According to ωB97M-V/C-PCM//B3LYP-D4 with no outer waters and a literature proton hydration energy, H⁺ release on reaction of aqueous [GeF2(OH)3]⁻ with H2O to form [GeF2(OH)4]²⁻ (remark: the same calculation in ωB97M-V/SMD missed its lab check) has a −log₁₀ K_a (T = 25 °C) of 21.1.
According to ωB97M-V/C-PCM//B3LYP-D4 with no outer waters and a literature proton hydration energy, the acid–base equilibrium [In(C2H3O2)(H2O)5]²⁺ ⇌ H⁺ + [In(C2H3O2)(OH)(H2O)4]⁺ in aqueous medium (ligand, in any protonation state: acetate) (remark: the same calculation in ωB97M-V/SMD missed its lab check) has a −log₁₀ K_a (T = 25 °C) of -4.9.